Computed values

formula; space group; case; method; remark; ballistic Landauer conductance per width [G₀/nm]; ballistic electrical conductance divided by cross-section area [×10¹⁵ S/m²]; specific ballistic conductance (G/A) divided by its bulk value; conductivity ratio σ/σ_bulk assuming equal, constant relaxation times; ballistic conductance normalized to the clean-film value in the same crystallographic direction
Al3Sc; Pm-3m, no. 221; freestanding 0.61-nm-thick (100)-oriented thin film, 3 atomic layers, Al-terminated on both sides, ordered N adlayer of 6 atoms/nm² on the top surface, T = 300 K, transport along [011]; RPBE on rescaled r²SCAN geometries; not checked against measurements; 2.75; 0.344; 0.612; 0.360; 0.480